Compound  Symmetry  System  Method  Remark  Result  experiment
(11-20)-oriented GaAl5 surface  #187  d_slab = 4.3 Å  HISS+SOC  doubtful  vacuum work function 4.3 eV  -
hexagonal CrSi2  -  -  hybrid DFT (HSE06)  -  calculated widest band gap in the vicinity of the Fermi level 1.354 eV; calculated HOMO-LUMO gap 1.354 eV  band gap 0.35 eV (C40, thermal gap, resistivity and Hall effect)
ordered Pb4CdTe1.5S0.5Se3  #6  -  DFT (r2SCAN)  doubtful  electron effective mass 0.19 m_e  -
ordered AlP0.6As0.4  #5  point defect V_P^{0} (site 2 of 2), 30-atom simulation cell  DD-r²SCANH  doubtful  calculated widest band gap in the vicinity of the Fermi level 1.071 eV  -
BaIrPtGa2  P4/nmm  neutral Ga-on-Ir antisite, 30-atom cell  DFT (LDA)  -  near-Fermi-level density of states (DOS, window half-width ≈ 0.4 eV) 0.500 states/eV per atom  -
Mg6SiO8  #225  -  DFT (r2SCAN)  -  cell parameter a 8.307 Å  -
Li2CaPbCl6  #146  point defect Ca_Li^{0} (site 2 of 2), pure-element reservoirs, 30-atom supercell  hybrid DFT (HSE06)  -  formation enthalpy -0.4 eV  -
Ta2NbFe8Ga  #156  point defect V_Ta^{0} (next to 12 Fe, 1 Ga and 3 Nb), 36-atom simulation cell  DFT (r2SCAN)  doubtful: the result may have an error that comes from the set-up or the analysis  net spin magnetisation per cell 9.753 μB  -
Fe2Co3Pd3  #156  -  HISS  -  calculated bandgap energy 0.0 eV  -
(10-10)-oriented Hf6ZnSn2 surface  #189  d_slab = 6.6 Å  DFT (PBEsol)  -  near-Fermi-level density of states (DOS, window half-width ≈ 0.2 eV) 1.527 states/eV per atom  -
La3AlGa3  Imm2  -  SG4  -  near-Fermi-level density of states (DOS, window half-width ≈ 0.4 eV) 0.923 states/eV per atom; E_mix (ref. La3Ga4 and La3Al4, both Immm) -11.42 meV atom⁻¹  -
Y2PTe  #166  point defect V_P^{0}, pure-element reservoirs, 28-atom supercell  DFT (PBEsol)  -  formation enthalpy 4.2 eV  -
Pd3PtAu2Zn2  #107  -  SG4  doubtful: it includes the strain energy of another functional's geometry  ΔEf -0.3 eV atom⁻¹  -
(11-20)-oriented Ni2AgCuAl6 surface  #156  d_slab = 4.1 Å  DFT (PBEsol)  -  vacuum work function 4.6 eV  -
Mg2Cd5STe6  #8  point defect Mg_Cd^{0} (site 1 of 5), 28-atom simulation cell  GW (G₀W₀@PBEsol)  -  calculated widest band gap in the vicinity of the Fermi level 1.633 eV; calculated HOMO-LUMO gap 1.633 eV  -
V5Sb4  #87  point defect W_V (12-fold site), 1 in every 15 substituted  PET-MAD-S 1.6 (machine-learned potential)  -  substitution energy E_sub 0.3 eV  -